Simulation summary

Task: estimate the PBEsol+D3 result for LaFCl2 (R3m) (+1% uniaxial strain along [1-100]) (remark: doubtful: it relaxed to a cell whose proportions differ from the given one's by over 8%).
Answer: hole eff. mass (directional harmonic avg.) 0.928 m0, strain-induced change in total energy 0.591 meV atom⁻¹ and uniaxial stress (tension positive) 0.840 GPa

Q: What does GLLB-SC give for orthorhombic PdSiS (Pca21)?
A: The hole eff. mass (directional harmonic avg.) is 0.378 m0.

Task: estimate the MACE-MPA-0 (machine-learned potential) result for tetragonal CaFeNiSi2 (I-4m2).
Answer: lowest zone-centre optic mode frequency (negative when imaginary) 164.9 cm^-1

Q: What does HSE06 give for trigonal CsRbCdFeH6 (P3m1)?
A: The electron effective mass m* is 1.07 m0.

Task: estimate the LDA result for tetragonal Hf2Ru3N5 (I4/mmm).
Answer: net spin moment 0.11 μ_B/atom

Task: estimate the r2SCAN result for tetragonal ZrNiGe (P4/nmm).
Answer: formation enthalpy -0.80 eV per atom

Q: What does PET-OMAD-S (machine-learned potential) give for Sn3Hg3Se2Te4 (C2/m) (C2/m order with 33% unlike pairs)?
A: The atomic volume is 27.2 Å³/atom.

Q: What does r2SCAN give for monoclinic Cs2CaCd2Te4 (C2/m)?
A: The unit-cell edge length a is 17.55 Å, the unit-cell edge length b is 4.660 Å, the c is 9.024 Å, the theoretical density is 4.931 g/cm3, the average nearest-neighbor distance ⟨dNN⟩ is 3.104 Å and the β angle of the conventional unit cell is 108.2 °.

Q: What does PBEsol give for monoclinic InAu2SnBi (C2/m)?
A: The formation enthalpy is -0.13 eV per atom.

Q: What does SOGGA give for rhombohedral BaCrF6 (R-3m) (FM ordering)?
A: The net spin moment is 0.25 μ_B/atom.

Task: estimate the HSE06 result for rhombohedral CsCrTe2 (R3m) (under 2 GPa pressure).
Answer: largest single-site spin moment (m_max) 3.311 μB

Task: estimate the LDA result for orthorhombic NbV5 (Cmmm).
Answer: computed energy band gap 0.00 eV